Computed values

bare Mo(110) versus β-Si3N4(0001) with 6.0 OH and 6.0 NH per nm², initial uptake of MoCl5 after the inhibitor aniline (100 Pa; a layer with a one-molecule gap in each cell wherever it stays), precursor at 10 Pa; transition-state theory on r2SCAN+rVV10 (no better than guessing on published processes) (remark: this method missed its lab check on sticking probabilities; first steps on ideal surfaces, not a film's selectivity; the limits are for a further step that takes 1 s or no time; the slab has a lower form; this approach missed its lab check on selectivity; uptake on Mo(110) may be too high; uptake on hydroxylated Si3N4 may be too high); lower limit of the base-10 logarithm of the rate of uptake on Mo(110) relative to that on hydroxylated Si3N4 at 250 °C 0.0; upper limit of log10 of the uptake rate on Mo(110) over that on hydroxylated Si3N4 at 250 °C 4.8